Simulation summary

| Formula | System | Theory | Remark | Isotropic ¹⁷O hyperfine constant a_iso [MHz] | Smallest-magnitude principal component of the oxygen-17 hyperfine interaction [MHz] | Intermediate-magnitude principal value of the ¹⁷O hyperfine tensor [MHz] | Oxygen-17 principal hyperfine parameter A of largest magnitude [MHz] |
|---|---|---|---|---|---|---|---|
| In-Ga-Zn oxide (amorphous, 1:3:2 metal atomic ratio) | O atom (neighbours Ga at 1.88 Å (which has 4 O), Zn at 1.95 Å (4 O), Zn at 2.13 Å (5 O), Zn at 2.25 Å (5 O); 2.31 Å from the defect) at interstitial H (charge 0; as H on metal; nearest metals Zn at 1.7 Å, Ga at 2.8 Å, Ga at 2.8 Å, Zn at 3.0 Å and Zn at 3.1 Å) | r²SCAN | a learned potential made the glass; the structure isn't a minimum in HSE06; this form is never the stable one in HSE06 | -57.0 | -29.0 | -29.0 | -112 |
| amorphous indium gallium oxide with an atomic In:Ga ratio of 1:5 | O atom (neighbours Ga at 1.85 Å (which has 4 O), Ga at 1.89 Å (3 O), Ga at 1.96 Å (6 O); 3.03 Å from the defect) at an O vacancy (charge +1; the missing O was bonded to 3 Ga; nearest metals Ga at 1.6 Å, Ga at 1.8 Å, Ga at 2.1 Å, Ga at 3.2 Å and Ga at 3.9 Å) | HSE06 on r²SCAN geometries | not checked against measurements; a learned potential made the glass; this form is never the stable one in HSE06 | -40.6 | -27.5 | -28.0 | -66.5 |
| a-InGaZnO4 model prepared by cooling at 270 K/ps | O atom (neighbours Ga at 1.80 Å (which has 4 O), Zn at 1.94 Å (4 O), Zn at 1.96 Å (4 O); 2.43 Å from the defect) at interstitial H (charge 0; as H on metal; nearest metals Zn at 1.8 Å, Ga at 2.3 Å, Zn at 2.4 Å, Ga at 2.5 Å and Ga at 3.3 Å) | r²SCAN | a learned potential made the glass; the structure isn't a minimum in HSE06; this form is never the stable one in HSE06 | -33.1 | -18.1 | -18.3 | -63.0 |
| In-Ga-Zn oxide (amorphous, 1:1:4 metal atomic ratio) | O atom (neighbours Ga at 1.94 Å (which has 4 O), Zn at 2.00 Å (4 O), Zn at 2.03 Å (4 O), Zn at 2.09 Å (4 O); 2.73 Å from the defect) at an O vacancy (charge +1; the missing O was bonded to 1 In, 1 Ga and 2 Zn; nearest metals Ga at 1.8 Å, Zn at 2.2 Å, In at 2.5 Å, Zn at 2.6 Å and Zn at 3.2 Å) | LAK on r²SCAN geometries | not checked against measurements; a learned potential made the glass; this form is never the stable one in HSE06 | -59.9 | -47.7 | -47.9 | -84.0 |
| amorphous In-Ga-Zn oxide (In:Ga:Zn = 5:1:6) | O atom (neighbours Zn at 1.97 Å (which has 3 O), In at 2.12 Å (5 O), Zn at 2.14 Å (5 O), Zn at 2.14 Å (4 O); 2.59 Å from the defect) at interstitial H (charge 0; as H on metal; nearest metals Zn at 1.7 Å, Zn at 1.7 Å, In at 3.0 Å, Ga at 3.3 Å and Zn at 3.7 Å) | HSE06 on r²SCAN geometries | a learned potential made the glass; the structure isn't a minimum in HSE06; this form is never the stable one in HSE06 | -33.4 | -5.2 | -5.8 | -89.3 |
| amorphous indium gallium oxide with an atomic In:Ga ratio of 2:1 | O atom (neighbours In at 2.08 Å (which has 4 O), In at 2.09 Å (6 O), Ga at 2.21 Å (6 O), In at 2.60 Å (7 O); 3.53 Å from the defect) at an O vacancy (charge +1; the missing O was bonded to 2 In and 2 Ga; nearest metals In at 1.8 Å, Ga at 2.0 Å, In at 2.3 Å, Ga at 2.8 Å and Ga at 3.4 Å) | LAK on r²SCAN geometries | not checked against measurements; a learned potential made the glass; it may ionize in a larger cell; this form is never the stable one in HSE06 | -19.7 | -11.7 | -12.0 | -35.4 |
| amorphous In-Ga-Zn oxide (In:Ga:Zn = 2:1:2) | O atom (neighbours Ga at 1.87 Å (which has 4 O), Zn at 2.10 Å (4 O), In at 2.26 Å (5 O), In at 2.30 Å (4 O); 2.08 Å from the defect) at an O vacancy (charge +1; the missing O was bonded to 2 In and 1 Ga; nearest metals In at 1.7 Å, In at 2.1 Å, Ga at 2.1 Å, Ga at 3.2 Å and Zn at 3.4 Å) | HSE06 on r²SCAN geometries | not checked against measurements; a learned potential made the glass; it may ionize in a larger cell; this form is never the stable one in HSE06 | -71.6 | -60.2 | -60.3 | -94.2 |
| amorphous indium gallium oxide with an atomic In:Ga ratio of 1:1 | O atom (neighbours Ga at 1.94 Å (which has 5 O), In at 2.10 Å (4 O), In at 2.24 Å (6 O), In at 2.27 Å (6 O); 3.38 Å from the defect) at an O vacancy (charge +1; the missing O was bonded to 1 In and 2 Ga; nearest metals Ga at 1.7 Å, In at 1.9 Å, Ga at 2.5 Å, Ga at 3.3 Å and In at 3.4 Å) | LAK on r²SCAN geometries | not checked against measurements; a learned potential made the glass; this form is never the stable one in HSE06 | -24.1 | -15.1 | -15.2 | -42.1 |
| In-Ga-Zn oxide (amorphous, 1:3:6 metal atomic ratio) | O atom (neighbours Ga at 1.79 Å (which has 3 O), Ga at 1.83 Å (4 O), Zn at 2.10 Å (5 O); 3.11 Å from the defect) at an O vacancy (charge +1; the missing O was bonded to 1 Ga and 3 Zn; nearest metals Zn at 2.1 Å, Zn at 2.2 Å, Zn at 2.5 Å, Ga at 2.5 Å and Ga at 3.1 Å) | r²SCAN | not checked against measurements; a learned potential made the glass; this form is never the stable one in HSE06 | -45.9 | -32.4 | -32.9 | -72.4 |
| In-Ga-Zn oxide (amorphous, 3:2:1 metal atomic ratio) | O atom (neighbours Ga at 1.83 Å (which has 2 O), Ga at 1.87 Å (4 O), Ga at 1.90 Å (5 O); 2.84 Å from the defect) at an O vacancy holding one H (charge 0; as H on metal; the missing O was bonded to 2 In and 1 Ga; nearest metals Ga at 1.9 Å, In at 2.0 Å, In at 2.3 Å, Ga at 3.3 Å and Zn at 3.4 Å) | r²SCAN | not checked against measurements; a learned potential made the glass; it may ionize in a larger cell; this form is never the stable one in HSE06 | -60.4 | -47.2 | -47.8 | -86.3 |
| amorphous Ga-Zn oxide (Ga:Zn = 1:1) | O atom (neighbours Ga at 1.84 Å (which has 4 O), Ga at 1.86 Å (3 O), Zn at 2.02 Å (4 O); 3.1 Å from the defect) at an O vacancy (charge +1; the missing O was bonded to 2 Ga and 1 Zn; nearest metals Ga at 1.7 Å, Ga at 2.9 Å, Zn at 3.0 Å, Ga at 3.0 Å and Ga at 3.7 Å) | HSE06 on r²SCAN geometries | not checked against measurements; a learned potential made the glass; this form is never the stable one in HSE06 | -74.0 | -63.3 | -63.6 | -95.2 |
| amorphous Ga-Zn oxide (Ga:Zn = 2:1) | O atom (neighbours Zn at 1.93 Å (which has 4 O), Ga at 1.96 Å (4 O), Zn at 2.04 Å (4 O), Zn at 2.19 Å (5 O); 3.26 Å from the defect) at an O vacancy (charge +1; the missing O was bonded to 1 Ga and 2 Zn; nearest metals Zn at 1.5 Å, Ga at 2.0 Å, Zn at 2.8 Å, Ga at 3.0 Å and Zn at 3.1 Å) | HSE06 on r²SCAN geometries | not checked against measurements; a learned potential made the glass; this form is never the stable one in HSE06 | -33.3 | -22.2 | -22.4 | -55.3 |